Relaxed structures from a DFT study of these cases:
- Si on Hf's site with added H near the interface of amorphous HfO2 on amorphous InGaZnO4
- Si on Hf's site near the interface of amorphous HfO2 on amorphous InGaZnO4

They can include metastable forms and reference structures, such as a clean host or a free molecule. Learned potentials proposed many of the starting structures, and made any amorphous part.

A periodic cell (Ga20Hf39In20O160SiZn20, charge -1, net moment 1 μB), relaxed in r2SCAN:
260
Lattice="11 0 0 0 11 0 0 0 26.3517" pbc="T T T"
O 7.856 1.012 0.057
O 6.031 8.376 0.109
In 1.711 9.294 0.236
O 4.353 5.689 0.428
O 5.147 0.082 0.457
Ga 0.861 4.322 0.719
O 3.426 8.25 0.668
In 9.501 2.164 0.891
O 10.34 5.558 0.854
Zn 5.209 2.014 1.014
O 0.219 7.929 1.119
O 7.602 9.77 1.536
Zn 6.971 7.517 1.619
O 7.169 5.441 1.702
In 4.82 9.573 1.824
O 0.733 10.289 1.837
In 1.863 1.042 1.911
In 9.685 9.574 1.859
O 0.737 2.846 1.989
O 1.827 5.372 1.978
Zn 7.255 0.601 2.065
O 3.638 2.158 2.204
Ga 8.989 5.521 2.24
In 3.636 6.594 2.205
O 6.625 2.443 2.331
O 8.795 7.473 2.286
Ga 0.667 6.783 2.501
O 9.251 0.852 2.632
O 9.214 3.669 2.655
O 5.342 7.764 2.789
O 3.183 10.45 2.839
Zn 2.942 3.776 2.923
Zn 6.187 4.222 2.939
O 1.992 7.845 3.151
O 5.828 10.887 3.39
O 4.489 4.912 3.458
O 10.449 5.945 3.633
Ga 1.591 9.634 3.601
Zn 4.197 0.939 3.738
Zn 8.127 2.467 3.848
In 0.095 3.859 3.8
O 10.344 9.328 3.925
O 1.22 0.648 4.092
O 7.653 6.049 4.508
In 9.121 7.646 4.515
In 10.193 0.419 4.614
O 1.984 4.037 4.598
In 5.769 7.251 4.77
Ga 6.83 10.44 4.843
O 6.751 3.338 4.999
O 3.65 6.849 5.002
O 7.294 8.712 4.972
O 8.167 0.747 5.22
O 10.211 2.675 5.231
O 3.721 1.775 5.399
O 2.038 9.481 5.465
In 3.66 4.825 5.565
Ga 7.269 4.872 5.872
In 1.997 0.7 6.127
Zn 5.421 2.222 6.064
Ga 2.982 8.065 6.161
O 5.971 0.174 6.311
O 5.646 5.658 6.328
O 9.948 7.604 6.447
O 10.96 10.848 6.538
O 4.75 8.568 6.675
Zn 0.38 8.911 6.806
Ga 10.643 3.148 6.969
Ga 7.754 1.044 7.093
O 0.083 4.871 7.432
O 8.36 4.968 7.352
O 1.821 7.545 7.483
Ga 4.873 10.226 7.47
O 3.268 4.526 7.602
Ga 9.755 6.203 7.584
O 0.999 2.018 7.677
O 6.471 2.317 7.705
Zn 5.596 7.081 7.685
O 9.195 2.26 7.792
O 3.142 10.824 7.751
Zn 1.753 5.694 8.072
O 8.509 10.69 8.095
In 10.405 0.546 8.533
O 7.229 7.378 8.638
In 7.79 3.575 8.911
O 0.598 9.72 8.925
O 5.809 10.497 8.992
Zn 1.997 2.483 9.249
Ga 4.252 4.638 9.219
O 4.505 6.595 9.192
O 10.191 6.827 9.301
In 7.591 9.275 9.281
Ga 2.391 10.148 9.325
Zn 5.58 1.447 9.425
O 3.94 2.767 9.659
O 6.083 4.589 9.905
O 3.679 9.048 10.028
O 2.527 5.464 10.126
Ga 10.885 8.422 10.086
O 7.217 2.063 10.324
O 2.2 0.655 10.38
O 9.013 4.084 10.548
In 6.319 6.673 10.49
Ga 3.168 7.264 10.498
O 10.062 1.061 10.578
O 9.28 9.167 10.701
O 0.959 3.106 10.786
Ga 9.595 5.801 10.792
O 1.446 8.077 11.031
O 6.495 8.812 11.106
Ga 4.944 9.841 11.218
O 5.262 0.64 11.325
In 8.207 0.565 11.397
Ga 1.592 4.646 11.536
Zn 0.679 0.573 11.582
In 3.616 1.796 11.588
O 8.127 6.569 11.553
Zn 7 3.358 11.788
O 0.119 5.786 11.751
O 4.516 6.722 11.835
In 10.115 3.069 12.158
O 3.293 3.762 12.432
In 8.505 8.5 12.647
O 0.377 10.009 12.643
Ga 4.393 5.191 12.806
O 8.222 2.139 12.888
O 4.198 9.398 12.853
Ga 1.04 8.343 12.957
O 6.08 4.437 13.083
O 0.342 1.695 13.237
O 7.945 10.516 13.17
O 1.035 4.172 13.353
O 9.358 4.694 13.391
O 1.944 6.782 13.447
O 3.019 1.093 13.458
O 10.311 7.66 13.527
Zn 5.435 8.148 13.528
Zn 7.697 5.699 13.552
O 7.141 7.516 13.85
Hf 10.953 5.768 14.009
Hf 2.004 2.647 14.18
Zn 10.917 10.967 14.188
Zn 3.287 10.31 14.312
O 4.195 5.567 14.625
Hf 7.758 1.015 14.656
O 1.846 8.907 14.859
O 6.079 2.276 15.095
Hf 2.864 7.128 15.275
O 9.427 0.355 15.404
Hf 5.466 4.167 15.374
O 4.636 8.15 15.353
O 7.334 4.973 15.49
O 3.577 2.978 15.72
O 1.455 5.628 15.696
O 0.955 0.185 15.818
O 0.953 2.714 15.829
O 8.989 2.843 15.819
O 6.535 10.854 15.845
O 9.895 5.522 15.88
O 3.977 10.654 16.114
Si 8.709 4.406 16.228
Hf 4.901 1.302 16.513
Hf 10.52 1.501 16.732
Hf 5.688 9.163 16.73
Hf 1.05 9.506 16.869
O 7.349 8.045 16.967
O 10.565 7.98 17.076
O 2.228 7.687 17.18
Hf 2.04 3.331 17.441
O 5.489 4.347 17.355
Hf 0.412 6.122 17.35
O 0.029 4.01 17.674
O 8.335 4.627 17.811
O 4.964 7.405 17.923
O 10.413 10.482 17.854
O 6.032 1.478 18.119
Hf 6.576 6.171 18.15
Hf 8.917 8.678 18.143
O 3.61 2.215 18.216
O 2.277 10.123 18.286
O 1.16 1.756 18.355
O 9.357 1.882 18.354
O 2.118 5.15 18.493
O 5.092 9.89 18.604
O 7.91 10.331 18.672
Hf 3.463 8.435 19.016
Hf 5.294 3.218 19.203
O 8.035 7.128 19.204
Hf 9.804 3.721 19.254
O 10.548 5.981 19.269
Hf 9.589 0.345 19.642
Hf 2.603 0.738 19.603
O 5.758 5.33 19.723
Hf 6.293 0.161 19.813
O 1.618 7.744 19.759
O 9.925 8.758 19.992
O 6.872 2.572 20.241
Hf 1.355 5.717 20.331
O 4.587 1.244 20.37
O 8.576 4.751 20.444
O 0.471 0.104 20.544
O 0.456 3.929 20.634
O 2.978 9.904 20.609
O 4.21 7.568 20.689
O 9.677 2.172 20.785
O 4.132 3.789 20.769
Hf 9.223 6.641 20.864
O 8.074 0.143 21
Hf 0.715 9.081 21.064
O 2.267 1.903 21.287
O 5.97 9.837 21.488
Hf 4.626 5.689 21.596
O 0.109 6.906 21.744
Hf 0.387 2.176 21.84
Hf 7.603 3.572 21.815
O 7.918 7.752 21.897
O 2.502 5.858 21.962
Hf 4.117 2.288 22.297
O 6.461 5.176 22.281
Hf 4.141 9.172 22.258
Hf 7.881 9.714 22.43
O 2.035 8.626 22.595
O 10.068 9.497 22.563
O 4.016 0.186 22.825
O 8.878 5.441 22.817
O 6.145 2.417 22.887
O 5.056 7.339 23.105
O 4.113 4.246 23.199
O 8.702 2.804 23.348
O 0.605 0.754 23.431
Hf 1.5 6.889 23.428
O 0.389 3.344 23.49
Hf 7.219 6.657 23.561
O 8.494 0.021 24.035
O 7.219 8.693 24.134
O 3.233 2.079 24.267
Hf 9.666 4.37 24.386
Hf 10.389 10.374 24.381
O 3.924 9.231 24.504
O 6.099 0.26 24.556
Hf 7.253 1.968 24.608
O 0.064 5.977 24.586
O 2.931 6.297 24.685
Hf 4.097 0.207 24.858
O 5.87 5.787 24.894
O 0.587 8.587 24.889
Hf 1.18 2.024 24.981
Hf 3.975 4.319 25.166
O 8.491 6.298 25.21
Hf 4.561 7.385 25.32
O 5.54 3.026 25.721
O 8.213 3.572 25.677
Hf 7.256 9.985 25.789
O 10.763 0.772 25.897
O 10.741 3.3 25.919
Hf 10.142 7.238 25.875
O 9.282 9.205 25.921
O 2.24 3.656 25.999
O 2.356 0.363 26.099
Zn 6.816 4.8 26.279

A periodic cell (Ga20Hf39In20O160SiZn20, charge +1, net moment 1 μB), relaxed in r2SCAN:
260
Lattice="11 0 0 0 11 0 0 0 26.3517" pbc="T T T"
O 7.92 1.04 0.061
O 6.084 8.404 0.113
In 1.737 9.315 0.276
O 4.414 5.706 0.45
O 5.194 0.098 0.478
Ga 0.883 4.344 0.718
O 3.467 8.277 0.673
In 9.565 2.156 0.912
O 10.369 5.587 0.859
Zn 5.229 2.035 1.007
O 0.221 7.958 1.134
O 7.646 9.797 1.537
Zn 6.982 7.505 1.61
O 7.196 5.443 1.677
In 4.846 9.592 1.839
In 1.886 1.059 1.918
In 9.703 9.561 1.874
O 0.74 10.311 1.868
O 0.751 2.857 1.991
O 1.846 5.391 1.983
Zn 7.269 0.618 2.062
O 3.658 2.175 2.211
Ga 9.008 5.527 2.229
In 3.646 6.619 2.194
O 8.793 7.473 2.31
O 6.624 2.452 2.354
Ga 0.672 6.794 2.508
O 9.229 3.683 2.646
O 9.246 0.891 2.678
O 5.359 7.771 2.788
O 3.195 10.47 2.847
Zn 2.955 3.8 2.903
Zn 6.183 4.243 2.889
O 2.001 7.864 3.143
O 5.844 10.893 3.407
O 4.506 4.928 3.474
O 10.461 5.951 3.643
Ga 1.605 9.652 3.602
Zn 4.218 0.959 3.735
Zn 8.132 2.479 3.844
In 0.095 3.858 3.8
O 10.324 9.323 3.947
O 1.204 0.667 4.109
O 7.639 6.023 4.515
In 9.102 7.633 4.521
In 10.173 0.413 4.619
O 1.988 4.027 4.583
In 5.762 7.219 4.758
Ga 6.819 10.414 4.864
O 6.763 3.291 5.041
O 3.645 6.866 4.994
O 7.267 8.683 5.005
O 10.171 2.688 5.223
O 8.153 0.704 5.261
O 3.714 1.766 5.407
O 2.033 9.499 5.462
In 3.63 4.845 5.555
Ga 7.246 4.848 5.875
In 1.974 0.702 6.116
Zn 5.411 2.202 6.06
Ga 2.958 8.07 6.152
O 5.952 0.134 6.347
O 5.616 5.63 6.319
O 9.884 7.596 6.477
O 10.928 10.828 6.544
O 4.71 8.549 6.726
Zn 0.34 8.893 6.785
Ga 10.567 3.152 6.965
Ga 7.706 1.027 7.104
O 0.029 4.865 7.435
O 8.317 4.943 7.369
O 1.772 7.55 7.448
Ga 4.824 10.214 7.489
O 3.223 4.55 7.572
Ga 9.702 6.188 7.602
O 0.927 2.014 7.66
O 6.41 2.286 7.729
Zn 5.524 7.026 7.691
O 9.139 2.237 7.786
O 3.099 10.837 7.751
Zn 1.696 5.704 8.068
O 8.434 10.695 8.161
In 10.355 0.533 8.514
O 7.176 7.309 8.636
In 7.715 3.549 8.917
O 0.526 9.705 8.919
O 5.713 10.465 9.056
Zn 1.933 2.428 9.21
Ga 4.163 4.61 9.223
O 4.458 6.544 9.218
In 7.514 9.216 9.238
O 10.18 6.818 9.327
Ga 2.322 10.126 9.291
Zn 5.475 1.46 9.433
O 3.849 2.743 9.584
O 6.02 4.531 9.928
O 3.573 9.009 10.012
O 2.378 5.478 10.06
Ga 10.812 8.453 10.099
O 7.167 2.009 10.316
O 2.088 0.597 10.36
O 9.101 4.054 10.399
In 6.266 6.629 10.499
Ga 3.093 7.232 10.498
O 10.011 1.074 10.571
O 9.178 9.159 10.659
Ga 9.595 5.771 10.765
O 1.071 2.95 10.913
O 1.326 7.98 11.055
O 6.433 8.795 11.069
Ga 4.895 9.885 11.102
O 5.066 0.719 11.304
In 8.172 0.525 11.377
O 8.106 6.488 11.541
Zn 0.622 0.51 11.624
In 3.399 1.885 11.578
Ga 1.658 4.561 11.582
Zn 6.7 3.204 11.796
O 0.031 5.416 11.847
O 4.474 6.786 11.839
In 10.054 3.009 11.983
O 3.35 3.943 12.135
O 0.146 9.899 12.549
In 8.467 8.411 12.607
Ga 4.357 5.263 12.824
O 4.208 9.451 12.777
O 7.97 2.078 12.895
Ga 0.946 8.278 12.957
O 5.98 4.409 13.074
O 7.88 10.438 13.091
O 10.918 1.604 13.259
O 2.765 1.09 13.37
O 9.259 4.642 13.369
O 1.909 6.675 13.378
O 10.264 7.499 13.472
Zn 5.426 8.217 13.473
O 1.124 3.96 13.624
Zn 7.539 5.631 13.595
O 7.085 7.479 13.832
Zn 10.358 10.761 14.016
Hf 0.025 5.639 14.055
Zn 3.264 10.336 14.153
Hf 1.55 2.217 14.477
Hf 7.435 0.994 14.604
O 4.083 5.565 14.645
O 1.803 8.895 14.682
O 5.734 2.167 15.11
Hf 2.843 7.181 15.185
O 4.627 8.21 15.324
O 9.014 0.077 15.382
O 0.685 0.28 15.44
Hf 5.164 4.061 15.464
O 7.082 4.839 15.466
O 9.706 4.995 15.51
O 6.127 10.761 15.731
O 8.528 2.578 15.777
O 3.277 2.916 15.806
O 1.268 5.976 15.796
O 3.271 10.795 16.045
Si 8.433 4.194 16.138
O 0.618 2.618 16.211
Hf 4.644 1.127 16.584
Hf 10.115 1.294 16.575
Hf 5.849 8.958 16.729
Hf 1.303 9.786 16.711
O 7.536 7.968 16.914
O 2.462 7.909 17.143
O 10.775 8.184 17.12
O 5.341 4.302 17.398
Hf 1.92 3.395 17.609
O 0.157 4.484 17.72
O 8.302 4.58 17.718
Hf 0.827 6.532 17.708
O 10.548 10.672 17.754
O 5.136 7.393 17.961
O 5.976 1.473 18.062
O 3.537 2.135 18.244
Hf 6.716 6.104 18.221
Hf 9.04 8.707 18.151
O 9.414 1.983 18.312
O 5.084 9.964 18.401
O 2.229 10.297 18.369
O 7.99 10.373 18.556
O 2.322 5.235 18.675
O 1.115 2.178 18.922
Hf 3.567 8.524 19.02
Hf 5.263 3.167 19.2
Hf 9.989 3.778 19.2
O 8.14 7.161 19.23
O 10.626 6.157 19.382
Hf 9.723 0.398 19.646
O 1.648 7.745 19.624
Hf 2.608 0.839 19.732
O 5.862 5.266 19.748
Hf 6.385 0.244 19.758
O 10.029 9.04 19.926
O 6.885 2.476 20.201
O 4.616 1.254 20.385
O 8.634 4.709 20.35
Hf 1.454 5.755 20.498
O 0.559 0.168 20.633
O 3.055 9.903 20.604
O 4.264 7.57 20.652
O 9.742 2.21 20.752
O 4.172 3.796 20.801
O 0.431 4.084 20.792
O 8.161 0.156 20.929
Hf 9.292 6.558 20.927
Hf 0.788 9.128 21.059
O 6.041 9.871 21.409
O 2.332 1.965 21.459
Hf 4.718 5.687 21.61
Hf 7.683 3.518 21.739
O 0.198 7.02 21.779
Hf 0.424 2.231 21.877
O 8.014 7.777 21.882
O 2.607 5.938 22.072
O 6.57 5.165 22.265
Hf 4.227 9.198 22.255
Hf 4.192 2.314 22.352
Hf 7.95 9.735 22.388
O 2.115 8.696 22.591
O 10.138 9.539 22.558
O 4.098 0.198 22.842
O 8.985 5.462 22.763
O 6.245 2.425 22.872
O 5.141 7.347 23.073
O 4.207 4.268 23.229
O 8.806 2.814 23.285
O 0.632 0.8 23.457
O 0.471 3.381 23.535
Hf 7.271 6.683 23.543
Hf 1.566 6.997 23.511
O 8.542 0.068 24.01
O 7.262 8.737 24.099
O 3.309 2.092 24.318
Hf 9.736 4.386 24.36
Hf 10.431 10.408 24.383
O 4.005 9.233 24.493
O 6.149 0.299 24.583
Hf 7.358 1.972 24.576
O 0.125 6.007 24.594
O 2.985 6.339 24.735
Hf 4.151 0.21 24.879
O 5.93 5.83 24.896
O 0.649 8.611 24.899
Hf 1.236 2.043 25.006
Hf 4.02 4.343 25.195
O 8.55 6.321 25.163
Hf 4.629 7.409 25.328
O 8.256 3.6 25.602
O 5.589 3.075 25.75
Hf 7.302 10.007 25.785
O 10.821 0.783 25.925
O 10.769 3.315 25.929
Hf 10.177 7.256 25.866
O 9.32 9.224 25.903
O 2.28 3.68 26.023
O 2.403 0.359 26.122
Zn 6.845 4.776 26.258

A periodic cell (Ga20Hf39In20O160SiZn20), relaxed in r2SCAN:
260
Lattice="11 0 0 0 11 0 0 0 26.3517" pbc="T T T"
O 7.851 0.964 0.075
O 5.963 8.377 0.063
In 1.669 9.285 0.182
O 4.246 5.71 0.425
O 5.157 0.065 0.462
Ga 0.915 4.283 0.746
O 3.366 8.251 0.699
O 10.343 5.511 0.812
In 9.488 2.124 0.91
Zn 5.243 2 1.011
O 0.18 7.921 1.084
Zn 6.987 7.485 1.52
O 7.586 9.707 1.527
O 7.172 5.393 1.686
In 4.82 9.541 1.816
In 9.685 9.55 1.837
O 0.752 10.266 1.83
In 1.902 1.012 1.938
O 0.813 2.835 2.042
O 1.812 5.356 2.01
Zn 7.259 0.544 2.087
O 3.679 2.131 2.22
Ga 8.992 5.481 2.221
In 3.61 6.583 2.248
O 8.788 7.428 2.291
O 6.634 2.394 2.384
Ga 0.636 6.773 2.463
O 9.264 0.778 2.602
O 9.228 3.624 2.651
O 5.364 7.72 2.752
Zn 6.157 4.197 2.868
O 3.203 10.425 2.864
Zn 2.945 3.725 2.957
O 1.952 7.814 3.156
O 5.845 10.838 3.406
O 4.49 4.877 3.473
O 10.443 5.913 3.612
Ga 1.587 9.606 3.578
Zn 4.242 0.916 3.743
In 0.111 3.853 3.805
Zn 8.104 2.488 3.884
O 10.336 9.301 3.91
O 1.212 0.638 4.081
O 7.665 6.004 4.539
In 9.121 7.612 4.498
In 10.182 0.396 4.582
O 1.994 4.021 4.632
In 5.804 7.217 4.736
O 3.683 6.869 4.941
Ga 6.836 10.41 4.869
O 7.302 8.683 4.985
O 6.75 3.303 5.082
O 8.162 0.737 5.21
O 10.191 2.667 5.211
O 3.738 1.744 5.401
O 2.035 9.467 5.439
In 3.647 4.864 5.576
Ga 7.255 4.853 5.92
In 1.998 0.669 6.088
Zn 5.407 2.203 6.116
Ga 2.999 8.062 6.124
O 5.984 0.15 6.343
O 5.634 5.665 6.329
O 9.933 7.563 6.441
O 10.947 10.818 6.493
O 4.75 8.55 6.693
Zn 0.381 8.866 6.761
Ga 10.633 3.124 6.948
Ga 7.745 1.05 7.085
O 0.07 4.837 7.431
O 8.327 4.96 7.42
O 1.827 7.503 7.408
Ga 4.866 10.208 7.486
O 0.993 1.991 7.622
O 3.275 4.563 7.598
Ga 9.754 6.171 7.585
Zn 5.566 7.061 7.711
O 3.129 10.794 7.703
O 9.187 2.243 7.773
O 6.473 2.302 7.753
Zn 1.733 5.689 8.106
O 8.473 10.669 8.062
In 10.397 0.487 8.465
O 7.203 7.397 8.65
O 0.578 9.643 8.818
In 7.82 3.524 8.98
O 5.752 10.487 9.045
Zn 2.035 2.396 9.156
Ga 4.229 4.616 9.269
O 4.548 6.514 9.253
O 10.273 6.789 9.297
In 7.577 9.293 9.291
Ga 2.357 10.081 9.256
Zn 5.566 1.478 9.473
O 3.954 2.759 9.538
O 3.649 8.976 9.936
O 6.125 4.542 10.054
O 2.417 5.51 10.101
Ga 10.868 8.44 10.051
O 2.16 0.561 10.289
O 10.1 1.057 10.445
O 7.228 2.03 10.397
In 6.372 6.677 10.523
Ga 3.153 7.242 10.521
O 9.075 4.067 10.579
O 9.289 9.212 10.65
Ga 9.645 5.802 10.772
O 1.347 2.882 10.942
O 1.377 8.056 11.046
O 6.493 8.9 11.118
Ga 4.907 9.936 11.058
O 5.078 0.748 11.285
In 8.366 0.678 11.474
In 3.419 1.922 11.536
O 8.225 6.653 11.475
Zn 0.662 0.71 11.555
Ga 1.719 4.55 11.636
Zn 6.854 3.421 11.813
O 0.053 5.397 11.871
O 4.562 6.813 11.857
O 3.491 3.989 12.122
In 9.972 3.343 12.422
In 8.578 8.516 12.611
O 0.34 10.107 12.629
O 4.155 9.461 12.692
Ga 4.496 5.28 12.845
Ga 1.028 8.441 12.949
O 8.121 2.263 12.968
O 8.298 10.614 13.23
O 0.016 1.741 13.254
O 6.146 4.53 13.255
Zn 5.454 8.232 13.302
O 2.929 1.154 13.403
O 1.918 6.822 13.388
O 10.365 7.636 13.501
O 1.189 4.094 13.578
O 9.287 4.86 13.717
O 7.145 7.621 13.754
Hf 0.04 5.78 14.141
Zn 7.657 5.824 14.081
Zn 10.492 10.948 14.084
Zn 3.392 10.405 14.167
Hf 1.68 2.318 14.412
O 4.039 5.55 14.627
O 1.882 9.035 14.741
Hf 7.796 1.25 14.798
Hf 2.903 7.219 15.137
O 4.667 8.223 15.148
O 6.115 2.425 15.241
Hf 5.364 4.266 15.468
O 9.388 0.417 15.588
O 0.999 0.518 15.61
O 6.488 0.001 15.777
O 3.455 2.826 15.793
O 1.446 5.87 15.753
O 8.969 2.918 15.906
O 6.779 5.55 15.897
O 3.95 10.711 16.036
O 0.856 2.996 16.084
O 9.984 5.612 16.155
O 7.484 8.414 16.543
Hf 5.68 9.213 16.54
Hf 4.937 1.339 16.577
Hf 1.224 9.785 16.676
Si 9.276 4.281 16.793
Hf 10.503 1.59 16.94
O 10.768 8.249 16.867
O 2.396 7.866 17.084
O 5.178 4.165 17.447
Hf 2.222 3.279 17.507
Hf 0.697 6.568 17.472
O 10.451 3.701 17.831
O 5.061 7.474 17.765
Hf 8.943 8.812 17.771
O 10.574 10.593 17.785
O 8.146 4.541 17.96
Hf 6.548 6.082 17.956
O 6.152 1.48 18.195
O 2.347 10.183 18.237
O 3.682 2.064 18.297
O 1.212 1.787 18.408
O 9.173 1.66 18.48
O 2.005 5.075 18.488
O 5.082 9.9 18.482
O 7.948 10.275 18.611
O 8.049 7.245 18.825
Hf 3.535 8.439 18.926
O 10.548 6.086 19.095
Hf 5.478 3.192 19.275
O 1.606 7.675 19.528
Hf 2.645 0.714 19.604
Hf 9.381 3.465 19.551
O 5.767 5.344 19.621
Hf 9.625 0.145 19.71
Hf 6.291 10.984 19.741
O 9.957 8.871 19.829
O 7.287 2.994 20.214
Hf 1.158 5.585 20.332
O 0.622 0.042 20.512
O 4.838 1.288 20.459
Hf 9.192 6.927 20.504
O 3.029 9.848 20.547
O 0.296 3.837 20.646
O 4.181 7.529 20.613
O 4.214 3.76 20.762
O 8.791 4.976 20.802
O 7.992 0.087 20.948
O 9.77 1.887 20.878
Hf 0.819 9.019 20.935
O 2.359 1.909 21.266
O 5.955 9.703 21.429
Hf 4.522 5.686 21.507
O 0.034 6.954 21.595
Hf 0.474 2.051 21.852
O 2.387 5.822 21.897
O 7.997 7.698 21.92
Hf 7.548 3.825 22.063
O 6.33 5.372 22.227
Hf 4.172 2.278 22.312
Hf 4.133 9.152 22.265
Hf 7.887 9.695 22.413
O 2.02 8.576 22.515
O 10.049 9.561 22.453
O 4.056 0.152 22.818
O 6.175 2.513 22.93
O 4.96 7.387 23.146
O 4.055 4.24 23.188
O 8.757 2.698 23.343
O 0.704 0.679 23.44
O 8.48 5.232 23.359
Hf 1.408 6.875 23.396
O 0.462 3.25 23.505
Hf 7.087 6.732 23.632
O 8.49 0.011 24.016
O 7.162 8.755 24.089
O 3.28 2.038 24.277
Hf 10.388 10.346 24.333
Hf 9.788 4.139 24.402
O 6.103 0.254 24.548
O 10.878 5.97 24.464
O 3.796 9.234 24.543
Hf 7.294 1.915 24.622
O 2.808 6.308 24.656
O 0.55 8.549 24.823
Hf 4.113 0.183 24.874
O 5.765 5.742 24.898
Hf 1.252 1.942 25.024
Hf 4.027 4.278 25.165
Hf 4.427 7.369 25.36
O 8.225 6.611 25.504
O 5.569 2.992 25.718
O 8.291 3.494 25.735
Hf 7.253 9.96 25.789
O 10.772 0.711 25.861
Hf 10.059 7.208 25.864
O 9.293 9.238 25.905
O 10.815 3.205 25.984
O 2.28 3.618 26.009
O 2.372 0.366 26.13
Zn 7.001 4.908 26.176
